Calculated properties

Within BEEF-vdW, Zr2AuAg in P4mm (remark: doubtful: it includes the strain energy of another functional's geometry) is found to have a formation energy per atom of -0.30 eV/atom.
Cs3RbPd2Se4 in Cm was studied in DFT-PBEsol, where its polycrystalline P-wave velocity equals 2.843 km s⁻¹, its shear sound speed (polycrystalline) equals 1.455 km s⁻¹ and its θD^el equals 155.2 K.
Within DFT-r2SCAN, Pd7GaAs2Te2 in I4/mmm is found to have an electronic DOS in a window of about ±0.4 eV centered on the Fermi energy of 0.323 states/eV per atom.
Within DFT-r2SCAN, a neutral Sn vacancy (site 5 of 5) in Mg3Sn5O8 in Pm (32-atom cell, from the pure elements) (remark: doubtful: it includes the strain energy of another functional's geometry) is found to have a defect formation enthalpy ΔHf of 1.70 eV.